Calculated properties

1. ScAuC [P63mc]: PET-OMat-S (machine-learned potential) E_form 0.1 eV/atom
2. HfSnS4 [I-4]: LDA (remark: doubtful: it relaxed to a cell whose proportions differ from the given one's by over 8%) E_form -0.8 eV/atom